K2PaBr6 (P21/c)
functional: r2SCAN+rVV10
electrons per atom (filled shells, K 3p): 6.0
band centre from the valence band top (filled shells, K 3p): -14.10 eV
electrons per atom (filled shells, Pa 6d): 2.3
electrons per atom (filled shells, Pa 5f): 1.8
band centre from the valence band top (filled shells, Pa 5f): -1.33 eV
electrons per atom (filled shells, Br 4p): 5.4